DFT results

r2SCAN+rVV10 predicts that a Cl atom (bonded to 2 Hf of the surface; Cl-surface Hf 2.54 to 2.76 Å) of reacted Si2Cl6 (split into Cl4Si2 (on O) and 2 × Cl (on Hf)) on bare m-HfO2(001) surface (adsorbate coverage of 0.95 per nm²) (remark: the surface is metastable, as it has a lower form; other products may be lower) has a height above the adsorbate-free surface's top heavy atom of 0.8 Å.